Computed values

| formula | space group | case | theory | result |
|---|---|---|---|---|
| MgAgYTe3 | R3m, no. 160 | - | r²SCAN | crystallographic density Dx 5.13 g/cm3; energy above the convex hull of competing phases 21 meV/atom; energy of cohesion 3.65 eV atom⁻¹ |
| Ga2CoLi4 | R-3m, no. 166 | - | r²SCAN | mean atomic volume 14.0 A^3/atom |
| ordered Ge0.5Si0.5 | R-3m, no. 166 | temperature: 300 | Boltzmann equation in the hybrid HSE06 | average lattice thermal conductivity at 300 K (HSE06) 91.1 W/(m·K); lattice thermal conductivity along the least conductive direction at 300 K (BTE, HSE06) 83.68 W/(m·K); ratio of κL along the most conductive direction to that along the least conductive at 300 K (Boltzmann transport, HSE06) 1.13; mean ratio of phonon linewidth to phonon frequency at 300 K from the Boltzmann equation with HSE06 force constants 0.33 %; HSE06 BTE fraction of phonon thermal conductivity arising from intermode tunneling at 300 K 0.13 % |
| Au5Ag5Rb2 | Pmmm, no. 47 | - | phonons alone in r²SCAN, at 300 K | r2SCAN electron mean free path at 300 K 17.6 nm |